| Crystal | Space group | Case | Theory | Remark | Result |
|---|---|---|---|---|---|
| MoSi2-type CuHf2 | - | manganese incorporated on the hafnium sublattice, 1 in 18 | SCAN | - | density of states within about 0.4 eV of the Fermi energy 0.632 states/eV per atom; spin polarization around the Fermi energy 11.84 %; total magnetization of the cell 3.479 μB; largest atomic spin magnetic moment 3.902 μB |
| AlGaO6Sc2 | R3, rhombohedral | - | GGA-PBE | - | Ga3AlO6–Sc3AlO6 mixing energy (R3 endmembers as reference) 9.969 meV/atom |
| (010)-oriented MoO4W surface | Cmmm, orthorhombic | 10.5 Å film | r²SCAN | - | work function Φ 5.11 eV |
| Ge2Si4Ta3 | C222, orthorhombic | - | optB88-vdW | - | density of states within about 0.4 eV of the Fermi energy 0.306 states/eV per atom |
| (100)-oriented GeSi4Sn surface | Imm2, orthorhombic | 4.0 Å film, hydrogen-capped | HSE06@PBE | - | conduction band minimum below the vacuum level 2.91 eV |
| PdPt2Co3O6 | C2/m | - | PET-OMAD-S (machine-learned potential) | - | PdCoO2–PtCoO2 mixing energy (R-3m endmembers as reference) 0.304 meV/atom |
| Ge2O8SnW | Cmm2, orthorhombic | gallium incorporated on the germanium sublattice (site 2 of 2), 1 in 4 | GGA-PBEsol | - | cell parameter a 6.485 angstrom; unit-cell parameter b 6.478 angstrom; cell parameter along the c axis 6.201 angstrom; mean dopant-site bond length (CN = 6) 1.996 angstrom; ΔV/V (per-atom volumes) 0.292 % |
| GeIn2Te4 | - | Cl substituting for Te (6-fold site) in a sheet, 6.25% Cl | r²SCAN | doubtful: the average over energy may be far from the value at the Fermi level itself, and can even change the other way | density of states within about 0.4 eV of the Fermi energy 0.213 states/eV per atom |
| Ca4Te3Se | Pm-3m | neutral Te-on-Ca antisite (next to 6 Te), 32-atom cell | GGA-PBEsol | doubtful: the moment doesn't fit the electron count, so bands are partly filled on this k-mesh | theoretical largest spacing between adjacent energy levels near the Fermi level 0.934 eV; theoretical E_LUMO − E_HOMO 0.000 eV |
| CdMgZn2O4 | Amm2 | - | PBE0 | doubtful: it includes the strain energy of another functional's geometry | CdZn3O4–CdMg3O4 mixing energy (Amm2 endmembers as reference) -2.752 meV/atom |
| (010)-oriented β-AgAlO2 surface | - | 10.3 Å film | r²SCAN | - | avg. NN distance rNN 1.874 angstrom; slab thickness d between the centres of the outermost atoms 9.393 angstrom; shortest interatomic contact 1.691 angstrom |
| (100)-oriented Cu3Ti-type Cu3Sn surface | - | 8.5 Å film | r²SCAN | - | specific surface energy 0.98 J/m² |